First-principles data

formula, symmetry, theory, result
Ba3Au2Sb2 (barium gold antimonide), C2/m, r2SCAN+rVV10, "Sb 5p orbital occupancy per atom 4.4; antimony 5p band centre (filled states only, Fermi level at zero) -2.22 eV"
MnRh2Ir5 intermetallic, I4/mmm, r2SCAN, C11 488 GPa; C12 227 GPa; C13 208 GPa; C33 487 GPa; C44 218 GPa; C66 225 GPa
In3AsS3, Cm, r2SCAN+rVV10 shifted to the HSE06 gap, RI at 589 nm (along b) 2.69; refractive index at 589 nm for light polarized at 13° to a 2.86; RI at 589 nm (25° from the c axis) 2.93
Sc2GaSi2 (scandium gallium silicide), P4/mbm, r2SCAN, Si–Si nearest-neighbor distance 2.32 Å; minimum Ga–Si interatomic distance 2.61 Å; minimum Sc–Si interatomic distance 2.72 Å
Li2UI6, P-31m, r2SCAN+rVV10, effective mass of holes in the a–b plane 11 m_0; effective hole mass along the crystallographic c axis 16 m_0
Ni2InAl, P63/mmc, r2SCAN, Ni 3d projected DOS at the Fermi level (states/eV per Ni atom) 0.48; In 5s projected DOS at the Fermi level (states/eV per In atom) 0.032; In 5p projected DOS at the Fermi level (states/eV per In atom) 0.28; Al 3p projected DOS at the Fermi level (states/eV per Al atom) 0.22
Sr2Au5Ga3 intermetallic, Ibam, r2SCAN, mean atomic volume 21.7 Å³/atom
Ba2ClF7MnNi, P2_1/m, r2SCAN+U, Ba 5p orbital occupancy per atom 6.0; normalized first moment of the occupied Ba 5p projected density of states about the VBM -11.21 eV; Ni 3d orbital occupancy per atom 8.2; normalized first moment of the occupied Ni 3d projected density of states about the VBM -3.00 eV; Mn 3d orbital occupancy per atom 5.2; normalized first moment of the occupied Mn 3d projected density of states about the VBM -1.98 eV
HfSSe, P3m1, r2SCAN+rVV10 shifted to the HSE06 gap, refractive index for 589 nm light polarised normal to the c axis 3.72; refractive index nc at 589 nm 2.92
CoTe2O5, Pbcn, HSE06, largest absolute integrated magnetization in any Co atomic sphere 2.65 μB
MgGaAl, F-43m, r2SCAN, formation enthalpy -0.10 eV/atom
Cl12InSbTl4, P4/mmm, r2SCAN+SOC, spin splitting ΔEVB 0.00 meV; valence-band spin-splitting strength αv 0.00 eV Å; CB spin splitting 0.00 meV; conduction-band spin-splitting coefficient α 0.00 eV Å